[SevenNet-l3i5 (machine-learned potential)] Ta3Nb2Zn in P4/mmm (remark: without LO-TO splitting): highest zone-center phonon = 194 cm⁻¹
[HSE06] hexagonal CoIrNb in No. 194, +2.4% uniaxial strain along [11-20] (remark: without LO-TO splitting): highest zone-center phonon = 242 cm⁻¹
[r2SCAN] NiAs-type AlP (remark: without LO-TO splitting): highest zone-center phonon = 458 cm⁻¹
[r2SCAN] monoclinic BaCdO6SrTe in No. 8 (remark: without LO-TO splitting): highest zone-center phonon = 720 cm⁻¹
[rev-vdW-DF2] antiperovskite Ca3OSn, +0.75% biaxial strain in the (111) plane (remark: without LO-TO splitting): highest zone-center phonon = 324 cm⁻¹
[PET-OMat-S+D3(BJ) (machine-learned potential)] rhombohedral AlBP2 in No. 160, at 4 GPa (remark: without LO-TO splitting): highest zone-center phonon = 740 cm⁻¹
[PBEsol] trigonal BeSe2Zn in No. 156 (remark: without LO-TO splitting): highest zone-center phonon = 506 cm⁻¹
[r2SCAN] monoclinic Cd2O7P2 in No. 12 (remark: without LO-TO splitting): highest zone-center phonon = 1090 cm⁻¹
[PBEsol] MgYIr2Ga2 in P-3m1 (remark: without LO-TO splitting): highest zone-center phonon = 301 cm⁻¹
[N12] orthorhombic CdPbSe4Sn2 in No. 47, +1.12% shear strain between [100] and [010] (remark: without LO-TO splitting): highest zone-center phonon = 140 cm⁻¹
[r2SCAN] orthorhombic ordered In0.25Ga0.5Al0.25As in No. 25, +0.8% biaxial strain in the (001) plane (remark: without LO-TO splitting): highest zone-center phonon = 367 cm⁻¹
[HSE06] trigonal C3HfZr2 in No. 156, -1.6% biaxial strain in the (0001) plane (remark: without LO-TO splitting): highest zone-center phonon = 702 cm⁻¹